crystal; symmetry; system; theory; smallest eigenvalue of the on-site force-constant matrix of Al [eV/Å²]; on-site IFC of Al (intermediate axis) [eV/Å²]; on-site force constant of Al along the stiffest direction [eV/Å²]
4H-SiC; P63mc; interstitial Al, 4H polytype, charge +3; PBEsol; 29.9; 29.9; 30.3